DFT results

## orthorhombic nickel sulphate (Cmcm), neutral Ni self-interstitial, 36-atom cell, from the pure elements
r2SCAN results
remark: not the ground state; doubtful
formation energy E_f: 3.12 eV

## trigonal Pt₄SSe₂Te₅ (P3m1), neutral Se vacancy (site 2 of 2), 36-atom cell, from the pure elements
r2SCAN results
remark: doubtful: it includes the strain energy of another functional's geometry
formation energy E_f: 1.68 eV

## orthorhombic In₈P₅As₂Sb (Amm2), neutral P-on-In antisite (site 4 of 4), 32-atom cell, from the pure elements
r2SCAN+SOC results
remark: doubtful: it includes the strain energy of another functional's geometry
formation energy E_f: 2.55 eV

## orthorhombic V₁₂Ga₃Sn (Pmmm), neutral Ga vacancy (site 1 of 2), 32-atom cell, from the pure elements
r2SCAN+SOC results
formation energy E_f: 3.93 eV

## orthorhombic ordered Si₀.₅Sn₀.₅ (Fmmm), neutral Sn vacancy, 32-atom cell, Sn-rich
r2SCAN results
formation energy E_f: 1.61 eV

## orthorhombic NbW₃S₂Se₆ (Imm2), neutral Se-on-W antisite (next to 4 S and 2 Se), 24-atom cell, from the pure elements
r2SCAN results
remark: doubtful: it includes the strain energy of another functional's geometry
formation energy E_f: 4.42 eV

## orthorhombic Ga₃P₂As (Pmn2₁), neutral Ga vacancy (next to 1 As and 3 P), 24-atom cell, from the pure elements
r2SCAN-L results
remark: doubtful: it includes the strain energy of another functional's geometry
formation energy E_f: 4.07 eV

## rhombohedral Ga₃Al₂P₂Sb₃ (R3m), neutral Ga-on-Al antisite (next to 3 P and 1 Sb), 30-atom cell, from the pure elements
LDA results
formation energy E_f: 0.38 eV

## tetragonal SrAuZn₂Ga (I4mm), neutral Ga self-interstitial, 25-atom cell, from the pure elements
SevenNet-l3i5 (machine-learned potential) results
formation energy E_f: 0.33 eV

## Cd4SSe2Te (Amm2), neutral Se vacancy, 32-atom cell, from the pure elements
TM results
remark: doubtful: it includes the strain energy of another functional's geometry
formation energy E_f: 2.39 eV

## orthorhombic ordered In₀.₅Al₀.₅P (Pmm2), neutral interstitial Cu atom, 24-atom cell, from the pure elements
LDA results
remark: doubtful: it includes the strain energy of another functional's geometry
formation energy E_f: 1.55 eV

## tetragonal W₃MoCu₂Al₁₀ (P4/mmm), neutral W vacancy (next to 8 Al and 4 Cu), 32-atom cell, from the pure elements
MACE-MPA-0 (machine-learned potential) results
formation energy E_f: 1.53 eV

## monoclinic Mg₃CdZn₃O₇ (Cm), neutral Zn vacancy (site 2 of 3), 28-atom cell, from the pure elements
MACE-MPA-0 (machine-learned potential) results
formation energy E_f: 4.76 eV

## cubic Ti₂WNi (Fm-3m), neutral Ti-on-Ni antisite, 32-atom cell, from the pure elements
PBEsol results
formation energy E_f: 0.83 eV

## orthorhombic Pb₄Sn₂S₃Se₃ (Pmm2), neutral Pb vacancy (site 2 of 4), 24-atom cell, from the pure elements
r2SCAN results
formation energy E_f: 1.59 eV

## Ti2NbPd9 (P4/mmm), neutral Nb vacancy, 48-atom cell, from the pure elements
PBEsol results
formation energy E_f: -0.19 eV

## trigonal Nb₂Pt₃S₈Se₂ (P-3m1), neutral S-on-Nb antisite, 45-atom cell, from the pure elements
rMS-RPBEl results
remark: doubtful: it includes the strain energy of another functional's geometry
formation energy E_f: 4.10 eV

## rhombohedral V₂Co₃NiSi₆ (R3m), neutral Si vacancy (site 3 of 6), 36-atom cell, from the pure elements
PET-OMat-S (machine-learned potential) results
formation energy E_f: 3.09 eV

## tetragonal Sc₃Ru₂Au (P4/mmm), neutral interstitial C atom, 24-atom cell, from the pure elements
PET-OMat-S (machine-learned potential) results
formation energy E_f: 0.49 eV

## trigonal Ag₃In₇Sn₂ (P3m1), neutral interstitial H atom, 36-atom cell, from the pure elements
N12 results
remark: doubtful: it includes the strain energy of another functional's geometry
formation energy E_f: 1.06 eV

## cubic TiCr₂Mn (F-43m), neutral Ti vacancy, 32-atom cell, from the pure elements
MACE-MPA-0 (machine-learned potential) results
formation energy E_f: 2.82 eV

## trigonal Bi₅SbTe₉ (P3m1), neutral Sb self-interstitial, 45-atom cell, from the pure elements
r2SCAN+D3(BJ) results
formation energy E_f: 2.55 eV

## W3MoSSe7 (Cm), neutral W vacancy (next to 6 Se), 24-atom cell, from the pure elements
SCAN results
remark: doubtful: it includes the strain energy of another functional's geometry
formation energy E_f: 4.50 eV

## tetragonal SrPd₄Si₂ (P4₂/mnm), neutral Sr self-interstitial, 28-atom cell, from the pure elements
HSE06 results
remark: doubtful: it includes the strain energy of another functional's geometry
formation energy E_f: 2.46 eV